First-principles data

[r²SCAN] Sr2PtAgIn4 (Amm2): V_zz at the Pt nucleus = -11.9 ×10²¹ V/m², asymmetry parameter η of the Pt EFG tensor = 0.94
[r²SCAN] GeNa2O4Zn (Pc): rms vibrational amplitude of sodium along a single axis at T = 0 K = 0.065 angstrom, rms vibrational amplitude of zinc along a single axis at T = 0 K = 0.043 angstrom, rms vibrational amplitude of germanium along a single axis at T = 0 K = 0.037 angstrom, rms vibrational amplitude of oxygen along a single axis at T = 0 K = 0.060 angstrom
[r²SCAN] Ca3AuZn2 (P4/mmm), 197Au Mössbauer spectrum: ΔE_Q(Au) = -0.62 mm/s, V_zz at the Au nucleus = -5.80 ×10²¹ V/m², asymmetry parameter η of the Au EFG tensor = 0.00
[r²SCAN] CsF6HgK (P3m1): V_zz at the Hg nucleus = 5.16 ×10²¹ V/m², asymmetry parameter η of the Hg EFG tensor = 0.02, magnitude of e²qQ/h at the Hg site = 48.3 MHz, highest Hg NQR frequency = 24.2 MHz